DFT results

Q: What does HSE06 give for a neutral Y vacancy (next to 1 Ga and 7 Zn) in Y4Zn3Ga (R-3m) (32-atom cell)?
A: The density of states within about 0.4 eV of the Fermi level is 0.630 states/eV per atom.

Task: estimate the rMGGAC result for a Bi_Sn center (site 2 of 2) in tetragonal CdSn3Se4 (P4/mmm, No. 123) (1/12 substitution).
Answer: density of states within about 0.4 eV of the Fermi level 0.179 states/eV per atom

Task: estimate the HSEsol result for a neutral Al vacancy (site 3 of 5) in Pt3NiCuAl7 (Amm2) (24-atom cell).
Answer: density of states within about 0.4 eV of the Fermi level 0.362 states/eV per atom

Q: What does PBEsol give for Y3TaPd12 (P4/mmm)?
A: The density of states within about 0.4 eV of the Fermi level is 0.321 states/eV per atom.

Task: estimate the r²SCAN result for a neutral V_Fe center (site 4 of 6) in orthorhombic MnFe14Zn (Cmmm, No. 65) (32-atom simulation cell).
Answer: density of states within about 0.4 eV of the Fermi level 0.782 states/eV per atom, spin polarisation near the Fermi level -57.71 %, net spin moment of the cell 77.86 μB and largest spin moment on one atom 3.186 μB

Task: estimate the r2SCAN+D3(BJ) result for a neutral In vacancy in In2TeSe (R-3m) (28-atom cell).
Answer: density of states within about 0.4 eV of the Fermi level 0.395 states/eV per atom

Task: estimate the HSE06 result for a Ca_Mg center (next to 2 Au, 4 Mg and 6 Pt) in monoclinic Mg6Pt5Au (P2/m, No. 10) (1/12 substitution).
Answer: density of states within about 0.4 eV of the Fermi level 0.209 states/eV per atom

Q: What does HSEsol give for a Pb_Sb center in rhombohedral BaRh2Sb (R-3m, No. 166) (1/8 substitution)?
A: The density of states within about 0.4 eV of the Fermi level is 0.256 states/eV per atom.

Task: estimate the r²SCAN result for monoclinic Ti4CoBi2 (C2/c, No. 15).
Answer: density of states within about 0.4 eV of the Fermi level 0.877 states/eV per atom

Task: estimate the optB88-vdW result for a neutral V_S center (site 1 of 2) in triclinic Y6BiAs2S3 (P-1, No. 2) (36-atom simulation cell).
Answer: density of states within about 0.4 eV of the Fermi level 0.356 states/eV per atom

Q: What does PBEsol give for monoclinic Ni7Al3 (C2/m, No. 12)?
A: The density of states within about 0.4 eV of the Fermi level is 0.782 states/eV per atom.

Task: estimate the r2SCAN+SOC result for a Sc_Y center (16-fold site) in monoclinic Y3Cu7Zn2 (C2/m, No. 12) (1/9 substitution).
Answer: density of states within about 0.4 eV of the Fermi level 0.543 states/eV per atom

Task: estimate the BEEF-vdW result for a Ge_Si center in orthorhombic CaLaGaSi (Amm2, No. 38) (1/7 substitution).
Answer: density of states within about 0.4 eV of the Fermi level 0.558 states/eV per atom

Q: What does HSE06 give for tetragonal Mg2Pt9Sn (P4/mmm, No. 123)?
A: The density of states within about 0.4 eV of the Fermi level is 0.542 states/eV per atom.

Q: What does vdW-DF give for As substituting for W in D019 WIr3 (P63/mmc) (1 in 6)?
A: The density of states within about 0.4 eV of the Fermi level is 0.580 states/eV per atom.

Q: What does HSE06 give for monoclinic Sr2Ca2Au (C2/m, No. 12)?
A: The density of states within about 0.4 eV of the Fermi level is 0.825 states/eV per atom.

Task: estimate the r²SCAN result for a neutral In_i center in orthorhombic SrLa5In6 (Immm, No. 71) (24-atom simulation cell).
Answer: density of states within about 0.4 eV of the Fermi level 0.665 states/eV per atom

Q: What does PBEsol give for an Ir_Rh center (11-fold site) in tetragonal NbRh5Si (P4/mmm, No. 123) (1/20 substitution)?
A: The density of states within about 0.4 eV of the Fermi level is 0.721 states/eV per atom.

Task: estimate the r²SCAN result for a neutral Zr_Al center in trigonal Zr6Al2P (P31m, No. 157) (54-atom simulation cell).
Answer: density of states within about 0.4 eV of the Fermi level 0.823 states/eV per atom

Task: estimate the r²SCAN result for RuCu8 (I4/mmm).
Answer: density of states within about 0.4 eV of the Fermi level 0.678 states/eV per atom, shear modulus (Hill average) 50.90 GPa, Young's modulus (Hill average) 139.3 GPa, elastic constant C11 275.4 GPa, elastic constant C12 93.85 GPa and elastic constant C13 161.3 GPa

Task: estimate the HSEsol result for a neutral O interstitial in La7YCo3 (P3) (33-atom cell).
Answer: density of states within about 0.4 eV of the Fermi level 0.821 states/eV per atom

Task: estimate the HSE06 result for a neutral Mg_In center in orthorhombic SrMg5In2 (Immm, No. 71) (24-atom simulation cell).
Answer: density of states within about 0.4 eV of the Fermi level 0.345 states/eV per atom

Task: estimate the HISS result for a neutral V vacancy (site 1 of 4) in ZrTa3V8 (P3m1) (36-atom cell).
Answer: density of states within about 0.4 eV of the Fermi level 0.902 states/eV per atom

Task: estimate the r2SCAN+rVV10 result for a Sc_Zr center in rhombohedral Zr2VFe3 (R-3m, No. 166) (1/8 substitution) (remark: doubtful).
Answer: density of states within about 0.4 eV of the Fermi level 0.750 states/eV per atom, spin polarisation near the Fermi level 20.13 %, net spin moment of the cell 15.11 μB and largest spin moment on one atom 2.454 μB

Task: estimate the r2SCAN+rVV10+SOC result for monoclinic In4GaAlSb6 (C2, No. 5).
Answer: density of states within about 0.4 eV of the Fermi level 0.376 states/eV per atom

Task: estimate the HSE06 result for trigonal La2Pd6B (P-3m1, No. 164).
Answer: density of states within about 0.4 eV of the Fermi level 0.247 states/eV per atom

Q: What does r²SCAN give for ScZn2 (P-62m)?
A: The density of states within about 0.4 eV of the Fermi level is 0.489 states/eV per atom.

Task: estimate the r²SCAN result for a Na_Hf center in B1 HfC (1/16 substitution).
Answer: density of states within about 0.4 eV of the Fermi level 0.244 states/eV per atom

Task: estimate the vdW-DF3-opt1 result for a neutral C_i center in tetragonal CrSi (P4/nmm, No. 129) (32-atom simulation cell).
Answer: density of states within about 0.4 eV of the Fermi level 0.458 states/eV per atom

Q: What does WC give for Co3Si2Ge (P-3m1)?
A: The density of states within about 0.4 eV of the Fermi level is 0.705 states/eV per atom, the spin polarisation near the Fermi level is -36.49 % and the largest spin moment on one atom is 0.560 μB.

Q: What does PBEsol give for Zr4CuP (P4/mcc)?
A: The density of states within about 0.4 eV of the Fermi level is 0.903 states/eV per atom.

Q: What does MS1 give for a N_C center (next to 2 Ta and 4 Ti) in monoclinic Ti5Ta3C4 (Cm, No. 8) (1/8 substitution)?
A: The density of states within about 0.4 eV of the Fermi level is 0.614 states/eV per atom.